Computed values

Q: What does HSE06 ΔSCF on r2SCAN+rVV10 geometries give for an O atom (in HO3Ru; bonded to H and Ru, and to Ge of the surface) of reacted RuO4 (split into GeHO3Ru (with GeH from the slab, on Ge) and O (on Ge)) on germanium (100) surface in the 2×1 reconstruction with one hydrogen atom bonded to each dimer atom (areal coverage of 0.78 per square nanometer) (remark: not checked against measurements; other products may be lower; less sure, as electrons probably drifted into a level that the hole pulls down)?
A: The O 1s core-electron binding energy shift (ΔCEBE) relative to O bound to Ru in an isolated RuO4 molecule is -3.44 eV.

Q: What does LAK ΔSCF on r2SCAN geometries give for an O atom (neighbours Ga at 1.83 Å (which has 4 O), Ga at 1.86 Å (4 O), Zn at 1.99 Å (4 O)) in amorphous mixed oxide of indium, gallium and zinc in the atomic proportions 1:3:2 (quenched, defect-free, sample ID 8) (remark: not checked against measurements; a learned potential made the glass)?
A: The ΔEB(O 1s) with respect to the pristine-film O average is 0.20 eV.

Task: estimate the r2SCAN ΔSCF on HSE06 geometries result for an O atom (bonded to 2 Zn at 1.89 to 1.96 Å and 1 In at 2.01 Å; 4.7 Å from the defect's centre; 6.3 Å into the amorphous InGaZn4O7 from the interface) at N on O's site with added H (charge 0; 6.8 Å into the amorphous InGaZn4O7 from the interface) in a stack of a-Al2O3/a-InGaZn4O7 stack (remark: atoms' shifts narrowly missed their lab check; one small model of the interface; includes a wider rearrangement of the stack).
Answer: XPS binding-energy shift of O 1s from the same atom's defect-free value -0.17 eV

Task: estimate the HSE06 ΔSCF on r2SCAN+rVV10 geometries result for a surface O atom (bonded to H and 3 La; 0.3 Å below the adsorbate-free surface's top heavy atom; one of 2 alike) beside reacted SiCl4 (split into Cl3Si (on O) and Cl (on La)) on hydroxylated (0001) slab of hexagonal La2O3 (OH coverage: 10.0 nm⁻²) (areal coverage of 0.83 per square nanometer) (remark: its lab check passed, but had no case like this; one of several forms of this termination; the surface is metastable, as it has a lower form; the substrate's O line converged slowly; other products may be lower; a little less sure, as it converged slowly).
Answer: EB(O 1s) − EB(substrate O 1s) 2.12 eV

Task: estimate the LAK ΔSCF on r2SCAN geometries result for an O atom (of a hydroxyl; neighbours Ga at 1.83 Å (which has 4 O), Zn at 1.97 Å (5 O); H at 1.002 Å; 1.0 Å from the defect) at interstitial H (charge -1; as a hydroxyl; nearest metals Ga at 2.4 Å, Zn at 2.4 Å, In at 2.5 Å, In at 2.8 Å and Ga at 3.3 Å) in amorphous InGaZnO4 (cooled at 3 K/ps) (remark: a learned potential made the glass; it may ionize in a larger cell; metals trap two of the electrons, and in HSE06 such forms are almost never as stable as charge +1; includes a lasting rearrangement of the glass; without the cell's charged background, about 0.2 eV higher per unit of positive charge).
Answer: ΔEB(O 1s) with respect to the pristine-film O average 1.47 eV

Task: estimate the LAK ΔSCF on r2SCAN geometries result for the O atom (of those within 4 Å) whose 1s level changes most at interstitial H (charge -1) in a-InGaO (In:Ga = 2:1) (remark: not checked against measurements; a learned potential made the glass; without the cell's charged background, about 0.2 eV higher per unit of positive charge; some sites aren't minima in HSE06; some sites include a lasting rearrangement of the glass; most sites probably have a lower form).
Answer: ΔEB(O 1s) relative to the O average in the defect-free film (mean of 32 sites) -0.33 eV, O 1s core-level binding energy shift relative to the O average in the defect-free film (minimum over 32 sites) -0.90 eV, ΔBE(O 1s) relative to the O mean in the defect-free film (max of 32 sites) 0.53 eV, O 1s core-level binding energy shift relative to the O average in the defect-free film, averaged over the 10 sites bonded to 2 In and 1 Ga -0.54 eV, O 1s core-level binding energy shift relative to the O average in the defect-free film, averaged over the 3 sites bonded to 2 In and 2 Ga -0.25 eV and mean O 1s binding energy of the 6 sites bound to 3 In minus that of all O atoms in the defect-free film -0.26 eV

Task: estimate the HSE06 ΔSCF result for an O atom (bonded to 3 Hf at 1.99 to 2.05 Å; 2.8 Å from the defect's centre; 1.5 Å into the amorphous HfO2 from the SiO2/HfO2 interface nearest the channel's upper face) at an O vacancy (charge 0; 0.9 Å into the amorphous HfO2 from the SiO2/HfO2 interface nearest the channel's upper face) in a stack of Si(110)/SiO2/HfO2 stack (remark: atoms' shifts narrowly missed their lab check; one small model of the interface; includes this model's interface dipole).
Answer: O 1s binding energy shift with respect to the average peak position within the amorphous SiO2 on top of the channel without the defect -1.67 eV

Task: estimate the PBEsol ΔSCF on HSE06 geometries result for an O atom (bonded to 3 Si at 1.75 to 1.76 Å; 4.2 Å from the defect's centre; 3.1 Å into the amorphous SiO2 from the interface at the Si face (0001) of 4H-SiC) at an O vacancy (charge +1; spin moment 1 μB; 5.4 Å into the amorphous SiO2 from the interface at the C face (000-1) of 4H-SiC) in a stack of nitrided SiO2 film on the polar 4H-SiC surfaces (remark: atoms' shifts narrowly missed their lab check; one small model of the interface; the mean of any spin-split line; the carrier is trapped on other atoms nearby; not converged with the cell's size).
Answer: O 1s binding energy shift relative to the average inside the defect-free amorphous SiO2 1.76 eV

Q: What does r2SCAN ΔSCF on r2SCAN+rVV10 geometries give for an O atom (bonded to C) of intact adsorbed CO on bare, unpassivated (-111) surface of the monoclinic polymorph of HfO2 (areal coverage of 0.76 per square nanometer) (remark: not checked against measurements; less sure, as electrons probably drifted into a level that the hole pulls down)?
A: The O 1s core-electron binding energy shift (ΔCEBE) relative to O bound to C in an isolated CO molecule is -1.90 eV and the final-state relaxation contribution to the O 1s chemical shift from oxygen bonded to carbon in the free CO molecule is -2.80 eV.

Q: What does r2SCAN ΔSCF give for an O atom (neighbours Ga at 1.84 Å (which has 4 O), In at 2.01 Å (4 O), In at 2.31 Å (6 O)) in amorphous mixed oxide of indium, gallium and zinc in the atomic proportions 2:1:3 (quenched, defect-free, sample ID 6) (remark: not checked against measurements; a learned potential made the glass)?
A: The ΔEB(O 1s) with respect to the pristine-film O average is 0.12 eV.

Q: What does r2SCAN ΔSCF on r2SCAN+rVV10 geometries give for an O atom (in a molecule with no bond to the surface; bonded to C; accepting 2 H bonds from O) of intact adsorbed benzaldehyde on hydroxylated (0001) surface of α-Al2O3 with a bridging OH density of 15.3 nm⁻² (areal coverage of 0.73 per square nanometer) (remark: not checked against measurements; less sure, as electrons probably drifted into a level that the hole pulls down)?
A: The core-level O 1s binding-energy shift (relative to O bonded to C in gaseous benzaldehyde) is -1.11 eV and the final-state (screening) part of the O 1s shift (relative to O bonded to C in gaseous benzaldehyde) is -1.12 eV.

Task: estimate the HSE06 ΔSCF on r2SCAN geometries result for an O atom (neighbours Ga at 1.83 Å (which has 4 O), Ga at 1.86 Å (4 O), In at 2.17 Å (5 O); 2.64 Å from the defect) at an O vacancy (charge 0; the missing O was bonded to 2 In and 2 Ga; nearest metals Ga at 1.5 Å, In at 1.8 Å, In at 2.2 Å, Ga at 2.5 Å and Ga at 3.7 Å) in amorphous In-Ga oxide (In:Ga = 1:2) (remark: not checked against measurements; a learned potential made the glass).
Answer: ΔEB(O 1s) with respect to the pristine-film O average 0.85 eV

Task: estimate the r2SCAN ΔSCF result for an O atom (neighbours Ga at 1.83 Å (which has 4 O), Ga at 1.88 Å (4 O), In at 2.12 Å (5 O)) in amorphous mixed oxide of indium, gallium and zinc in the atomic proportions 2:3:1 (quenched, defect-free, sample ID 7) (remark: not checked against measurements; a learned potential made the glass).
Answer: ΔEB(O 1s) with respect to the pristine-film O average 0.31 eV

Task: estimate the LAK ΔSCF on r2SCAN geometries result for an O atom (neighbours Zn at 1.90 Å (which has 4 O), Zn at 1.95 Å (4 O), In at 2.06 Å (5 O); 2.81 Å from the defect) at an O vacancy holding two H (charge 0; as two H on metals; the missing O was bonded to 4 Zn; nearest metals Zn at 1.9 Å, Zn at 1.9 Å, Zn at 2.3 Å, Zn at 2.4 Å and Zn at 3.1 Å) in a-InZnO (In:Zn = 1:5) (remark: not checked against measurements; a learned potential made the glass).
Answer: ΔEB(O 1s) with respect to the pristine-film O average -0.69 eV

Task: estimate the PBEsol ΔSCF on HSE06 geometries result for an O atom (bonded to 2 Si at 1.64 Å with an angle of 124°; 2.7 Å from the defect's centre; 3.6 Å into the amorphous SiO2 from the interface) at a Si dangling bond (backed by three O) with added OH (charge 0; 4.5 Å into the amorphous SiO2 from the interface) in a stack of Si(110) with an overlayer of SiO2 (remark: atoms' shifts narrowly missed their lab check; one small model of the interface).
Answer: XPS binding-energy shift of O 1s from the same atom's defect-free value 0.37 eV, O 1s ΔBE, initial-state part (with defect minus without, same atom) 0.43 eV and O 1s chemical shift due to final-state effects, relative to the same atom in the defect-free system -0.06 eV

Q: What does PBEsol ΔSCF on HSE06 geometries give for an O atom (bonded to 2 Si at 1.61 to 1.62 Å with an angle of 130°; 3.0 Å from the defect's centre; 1.8 Å into the amorphous Si2N2O from the interface) at a Si dangling bond (backed by three Si) with added F (charge 0; 0.3 Å into the Si from the interface) in a stack of Si(001) with an overlayer of Si2N2O (remark: atoms' shifts narrowly missed their lab check; one small model of the interface)?
A: The O 1s binding energy shift relative to the average inside the defect-free amorphous Si2N2O is 0.42 eV, the oxygen 1s chemical shift excluding final-state screening, referred to the average photoemission line inside the amorphous Si2N2O film without the defect is 0.41 eV and the total minus initial-state O 1s BE shift, both measured from the mean line inside the amorphous Si2N2O with the defect absent is 0.01 eV.

Task: estimate the r2SCAN ΔSCF on HSE06 geometries result for an O atom (bonded to 1 O at 1.45 Å, 1 Al at 1.98 Å and 1 Zr at 2.07 Å; bonded to the added Al; 1.6 Å into the orthorhombic Hf0.5Zr0.5O2 from the interface) at an O vacancy with 2 Al in place of Hf and Zr beside it (charge +2; 1.2 Å into the orthorhombic Hf0.5Zr0.5O2 from the interface) in a stack of orthorhombic Hf0.5Zr0.5O2(100) on amorphous SiO2 (remark: atoms' shifts narrowly missed their lab check; one small model of the interface; the alloy is an ordered stand-in; a final state kept from drawing electrons into an empty level).
Answer: XPS binding-energy shift of O 1s from the same atom's defect-free value 3.43 eV

Q: What does LAK ΔSCF on r2SCAN geometries give for an O atom (neighbours Ga at 1.91 Å (which has 3 O), In at 2.20 Å (6 O), In at 2.25 Å (6 O), In at 2.27 Å (6 O); 2.53 Å from the defect) at an O vacancy with one H 2.0 Å away (charge -1; as H on metal; the missing O was bonded to 3 In and 1 Ga; the metals nearest to the vacant site are Ga at 1.8 Å, In at 1.8 Å, In at 2.2 Å, In at 2.4 Å and Ga at 3.8 Å) in amorphous mixed oxide of indium, gallium and zinc in the atomic proportions 3:2:1 (remark: not checked against measurements; a learned potential made the glass; it may ionize in a larger cell; metals trap two of the electrons, and in HSE06 such forms are almost never as stable as charge +1; without the cell's charged background, about 0.2 eV higher per unit of positive charge)?
A: The ΔEB(O 1s) with respect to the pristine-film O average is -0.14 eV.

Task: estimate the r2SCAN ΔSCF on HSE06 geometries result for an O atom (bonded to 1 Si at 1.64 Å and 1 Sb at 2.02 Å with an angle of 144°; bonded to the added Sb; 0.3 Å into the amorphous HfO2 from the interface) at a Si dangling bond (backed by two Si and one O) with Sb in place of the Si (charge 0; 0.1 Å into the Si from the interface) in a stack of Si(001) with an overlayer of HfO2 (remark: atoms' shifts narrowly missed their lab check; one small model of the interface).
Answer: O 1s binding energy shift relative to the average inside the defect-free amorphous HfO2 0.26 eV

Q: What does LAK ΔSCF on r2SCAN geometries give for an O atom (bonded to 1 Ti at 2.01 Å and 2 Hf at 2.02 to 2.16 Å; 2.8 Å from the defect's centre; 2.2 Å into the amorphous HfO2 from the electrode's outer plane) at C on O's site (0.4 Å outside the electrode's outer plane) in a stack of metal-insulator-metal stack (amorphous HfO2, Ti3AlC(001) electrodes) (remark: atoms' shifts narrowly missed their lab check; one small model of the interface; includes a wider rearrangement of the stack; atoms move off their sites; the stack's own moments are left out)?
A: The XPS binding-energy shift of O 1s from the same atom's defect-free value is -0.44 eV.

Q: What does PBEsol ΔSCF on r2SCAN+rVV10 geometries give for an O atom (in C6H5CoO; bonded to C) of the adsorbed product of the step CoCp(CO)2 → Co(C5H5)(CO)* + CO* on Pt(111) (clean surface) (areal coverage of 0.94 per square nanometer) (remark: not checked against measurements; not fully relaxed in its magnetic state; the product may have lower forms)?
A: The ΔEB(O 1s) + Φ(adsorbate-free surface), relative to gaseous (C5H5)Co(CO)2, O bonded to C is -2.10 eV.

Task: estimate the r2SCAN ΔSCF result for an O atom (neighbours In at 2.09 Å (which has 5 O), In at 2.22 Å (6 O), In at 2.24 Å (6 O), In at 2.25 Å (6 O)) in amorphous mixed oxide of indium, gallium and zinc in the atomic proportions 10:1:1 (quenched, defect-free, sample ID 5) (remark: not checked against measurements; a learned potential made the glass).
Answer: ΔEB(O 1s) with respect to the pristine-film O average 0.13 eV

Q: What does LAK ΔSCF on r2SCAN geometries give for an O atom (bonded to 3 Zr at 2.14 to 2.18 Å; 2.4 Å from the defect's centre; 3.9 Å into the amorphous ZrO2 from the electrode's outer plane) at an O vacancy (1.9 Å into the amorphous ZrO2 from the electrode's outer plane) in a stack of amorphous ZrO2 between TiN(001) electrodes with 5.2 more O per nm² (remark: atoms' shifts narrowly missed their lab check; one small model of the interface; a lower structure may be missing; the shift's zero is unsure by a few tenths of an eV)?
A: The ΔBE(O 1s) vs. the defect-free a-ZrO2 average at 3–5.5 Å from the metal is 0.03 eV.

Task: estimate the PBEsol ΔSCF on r2SCAN geometries result for Hf replacing Ga adjacent to H at an interstitial site in monoclinic Ga2O3 (charge 0, on the Ga site with 6 O at 1.94 to 2.07 Å, atom: O with 3 Ga at 1.87 to 1.88 Å, 2.3 Å from the defect) (remark: such values missed their lab check).
Answer: O 1s XPS chemical shift vs. the equivalent site in the defect-free crystal -0.44 eV and O 1s core-level shift with respect to the site-averaged pristine bulk value -0.33 eV

Q: What does r2SCAN ΔSCF on r2SCAN+rVV10 geometries give for an O atom (in C3H9O4Si; bonded to C and Si; accepting an H bond from O) of the adsorbed product of the step O-SiHMe(OEt)* + O3 → O-SiMe(OEt)(OOOH)* (earlier: SiHMe(OEt)2 binds at O-H and loses OEt as EtOH) on α-cristobalite SiO2 (101) with silanol number αOH = 4.9 nm⁻² (single silanols) (areal coverage of 0.61 per square nanometer) (remark: not checked against measurements; the product may have lower forms)?
A: The core-level O 1s binding-energy shift (relative to O bonded to C and Si in gaseous SiHMe(OEt)2) is 0.63 eV, the initial-state part of the O 1s shift (relative to O bonded to C and Si in gaseous SiHMe(OEt)2) is 1.40 eV and the final-state (screening) part of the O 1s shift (relative to O bonded to C and Si in gaseous SiHMe(OEt)2) is -0.77 eV.

Q: What does HSE06 ΔSCF on r2SCAN+rVV10 geometries give for an O atom (bonded to O and 3 Zr of the surface) of adsorbed atomic O on hydroxylated monoclinic ZrO2(-111) surface (4.5 bridging OH/nm²) (areal coverage of 0.75 per square nanometer) (remark: not checked against measurements; a bond of the surface opens; less sure, as electrons probably drifted into a level that the hole pulls down)?
A: The EB(O 1s) − EB(O 1s of O bonded to 2 H in gas-phase H2O) is -2.90 eV.

Q: What does r2SCAN ΔSCF give for an O atom (neighbours In at 1.99 Å (which has 4 O), In at 2.08 Å (6 O), In at 2.11 Å (4 O); 3.26 Å from the defect) at an O vacancy with one H 3.2 Å away (charge -1; as H on metal; the missing O was bonded to 4 In; the metals nearest to the vacant site are In at 1.8 Å, In at 1.8 Å, In at 2.4 Å, In at 3.8 Å and In at 3.8 Å) in a-InGaO (In:Ga = 3:1) (remark: not checked against measurements; a learned potential made the glass; metals trap two of the electrons, and in HSE06 such forms are almost never as stable as charge +1; without the cell's charged background, about 0.2 eV higher per unit of positive charge)?
A: The ΔEB(O 1s) with respect to the pristine-film O average is -0.78 eV.

Task: estimate the PBEsol ΔSCF on r2SCAN geometries result for Mo on In's site next to interstitial O in bixbyite In2O3 [Ia-3] (charge +3, on the In site with 6 O at 2.13 to 2.23 Å, atom: O with 1 O at 1.46 Å, 1 Mo at 2.01 Å and 1 In at 2.23 Å, part of the defect) (remark: such values missed their lab check).
Answer: O 1s XPS chemical shift relative to the defect-free host 3.63 eV

Q: What does r2SCAN ΔSCF on HSE06 geometries give for an O atom (bonded to 1 N at 1.50 Å and 2 Si at 1.71 to 1.77 Å; bonded to the added N; 1.4 Å into the amorphous SiO2 from the interface) at an O vacancy with added N (charge +1; 1.6 Å into the amorphous SiO2 from the interface) in a stack of model 2 of an amorphous SiO2 film on amorphous InGaZnO4 (remark: atoms' shifts narrowly missed their lab check; one small model of the interface; includes this model's interface dipole)?
A: The O 1s binding energy shift relative to the average inside the defect-free amorphous InGaZnO4 is 4.09 eV.

Q: What does PBEsol ΔSCF on r2SCAN+rVV10 geometries give for an O atom (bonded to C, and to Al of the surface) of intact adsorbed acetic acid on AlN(0001) with a 3:4 ratio of adsorbed F to top-layer Al (areal coverage of 1.00 per square nanometer) (remark: not checked against measurements; the slab has an unscreened polarization field; a bond of the surface opens)?
A: The O 1s core-electron binding energy shift (ΔCEBE) relative to O bound to C in an isolated AcOH molecule is 1.77 eV.

Task: estimate the r2SCAN ΔSCF on r2SCAN+rVV10 geometries result for an O atom (in ClMoO2; bonded to Mo, and to In of the surface; one of 2 alike) of the adsorbed product of the step MoO2Cl2 → MoO2Cl* + Cl* on InAs(110) (clean surface) (areal coverage of 0.64 per square nanometer) (remark: not checked against measurements; the product may have lower forms; less sure, as electrons probably drifted into a level that the hole pulls down).
Answer: O 1s core-electron binding energy shift (ΔCEBE) relative to O bound to Mo in an isolated MoO2Cl2 molecule -2.65 eV and final-state relaxation contribution to the O 1s chemical shift from oxygen bonded to molybdenum in the free MoO2Cl2 molecule -2.57 eV

Q: What does HSE06 ΔSCF give for an O atom (bonded to 1 H at 0.98 Å and 2 Hf at 2.04 to 2.17 Å; bonded to the added H; 0.7 Å into the monoclinic HfO2 from the interface) at interstitial H (charge +1; 0.2 Å into the monoclinic HfO2 from the interface) in a stack of layer of (001)-oriented m-HfO2 with an amorphous SiO2 underlayer (remark: atoms' shifts narrowly missed their lab check; one small model of the interface)?
A: The XPS binding-energy shift of O 1s from the same atom's defect-free value is 2.34 eV.